r2SCAN meta-GGA predicts that trigonal Nb$_{10}$Ge$_6$B (space group P-31m) has a resistivity times mean free path along worst axis of 22.8 ×10⁻¹⁶ Ω m².
r2SCAN meta-GGA gives tetragonal AuRhMn$_2$N (space group P4/mmm) a resistivity times mean free path along worst axis of 23.6 ×10⁻¹⁶ Ω m².